VCo3Pd2 (C2/m) was studied in r2SCAN meta-GGA (remark: the magnetic order is undecided), where its magnetic moment per atom equals 0.63 μB per atom. monoclinic YBi2SbTe6 (#12) was studied in r2SCAN+rVV10, where its enthalpy of formation equals -0.56 eV/atom. cubic ScTi7Fe8 intermetallic (#221) was studied in r2SCAN meta-GGA, where its rigidity modulus equals 109 GPa and its modulus of elasticity in tension equals 276 GPa. the tetragonal manganese gallium germanide Mn2GaGe (312) surface (#139) was studied in r2SCAN meta-GGA, where its surface energy σ equals 0.98 J/m². Within r2SCAN+U, hexagonal nickel cobalt oxide Ni2CoO3 (#194) is found to have a max. AM spin splitting of 0.16 eV, a mean altermagnetic band splitting of 0.018 eV and an energy by which the lowest altermagnetic ordering is favored over its best non-AM competitor of 12.4 meV per magnetic atom. orthorhombic NaTl2CuSiTe4 (#46) was studied in r2SCAN+rVV10, where its magnetic moment per atom equals 0.00 μB per atom. Within r2SCAN+rVV10, triclinic ordered W0.5Mo0.5S4 (#1) is found to have a density of 3.85 g/cc, an energy relative to the most stable decomposition products of 24 meV per atom and an atomisation energy per atom of 4.45 eV/atom. Within r2SCAN+rVV10, monoclinic silver titanium tin oxide Ag2TiSnO6 (#10) is found to have a magnetic moment per atom of 0.00 μB per atom. Within r2SCAN+rVV10, tetragonal strontium molybdenum oxide SrMo2O4 (#123) is found to have an enthalpy of formation of -2.37 eV/atom. Within r2SCAN+rVV10, monoclinic iron ruthenium palladium phosphide Fe2RuPdP4 (#6) is found to have a density of 7.32 g/cc, an energy relative to the most stable decomposition products of 98 meV per atom, an atomisation energy per atom of 4.85 eV/atom and a DOS at the Fermi level of 0.28 per eV per atom. Within r2SCAN+U+rVV10, SnVO2 (Cmcm) (remark: the magnetic order is undecided) is found to have a maximum on-site magnetic moment of 1.32 μ_B, a saturation magnetization of 0.00 T, an abs(P(EF)) of 0.00 % and an energy of the lowest non-ferromagnetic order relative to the ferromagnetic state of -2 meV per magnetic atom. Within r2SCAN+U+rVV10, monoclinic cobalt tin oxide CoSn2O6 (#4) is found to have an enthalpy of formation of -1.55 eV/atom. monoclinic titanium nickel arsenide Ti2Ni3As4 (#6) was studied in r2SCAN+rVV10, where its average volume per atom equals 14.6 Å³ per atom. LaMnThOsO7 (Imm2) was studied in r2SCAN+U, where its average volume per atom equals 13.5 Å³ per atom. Within r2SCAN+rVV10, monoclinic lanthanum zinc phosphide La2Zn3P4 (#11) is found to have an average volume per atom of 21.1 Å³ per atom. L21 Fe2CrGa was studied in GGA-PBEsol, where its incompressibility equals 247 GPa. double perovskite Ba2YRuO6 was studied in r2SCAN meta-GGA, where its density equals 6.39 g/cc, its energy relative to the most stable decomposition products equals -70 meV per atom and its atomisation energy per atom equals 5.91 eV/atom. orthorhombic titanium ruthenium boride TiRu3B2 (#62) was studied in r2SCAN meta-GGA, where its density equals 9.23 g/cc, its energy relative to the most stable decomposition products equals 40 meV per atom, its atomisation energy per atom equals 6.51 eV/atom and its DOS at the Fermi level equals 0.52 per eV per atom. monoclinic iron titanium oxide Fe2Ti8O19 (#12) was studied in r2SCAN+U, where its rigidity modulus equals 103 GPa and its modulus of elasticity in tension equals 268 GPa. Within GGA-PBEsol, Sc2Mn3Ru (P63/mmc) is found to have an enthalpy of formation of -0.23 eV/atom. Within r2SCAN+rVV10, trigonal vanadium palladium antimonide VPdSb2 (#164) is found to have an incompressibility of 101 GPa. orthorhombic cesium iron oxide Cs5Fe3O6 (#19) was studied in r2SCAN+U, where its enthalpy of formation equals -1.56 eV/atom. orthorhombic lithium indium thorium nitride LiInTh2N4 (#65) was studied in HSE06 hybrid DFT, where its computed E_gap equals 0.77 eV. Within r2SCAN+U, Fe21Ga7O40 (P1) is found to have an enthalpy of formation of -1.77 eV/atom.